Computed values

crystal  system  method  remark  TS energy vs. gas-phase reactant [eV]
elementary step NH3(ad) → NH2(ad) + H(ad) on acac-modified Ru(0001) (ligand density 1.9 nm⁻²)  1.59 nm² cell, acac: acetylacetonate  RPBE//rev-vdW-DF2  the barrier may be too high, as the path starts above the reactants' lowest state; any barrier to entering the layer is left out  1.06
surface reaction AlH2(Me-amd)(ads) → AlH2(ads) + Me-amd(ads) on Rh(111)  Me-amd: N,N'-dimethylacetamidinate  RPBE//rev-vdW-DF2  -  -1.12
reaction MoCp(CO)2(NO)* → Mo(cyclo[CCHCHCHCH])(CO)2(NO)* + H* on Mo(110) precovered with 1.1 (Cp) per nm²  in-plane cell area 1.75 nm²  rev-vdW-DF2  this method missed its lab check on clean surfaces' barriers; the barrier may be too high, as the path starts above the reactants' lowest state  -4.03
loss of one H from BH2OC(CF3)(CHC(CF3)(O))* to form BHOC(CF3)(CHC(CF3)(O))* and H* on iridium (111)  -  optB88-vdW//rev-vdW-DF2  the same calculation in rev-vdW-DF2 missed its lab check; the saddle has no imaginary mode on a rigid slab; the barrier may be too low, as DFT didn't follow the whole path; the barrier may be far too high, as the path may not begin at the reactant's lowest pose  -1.52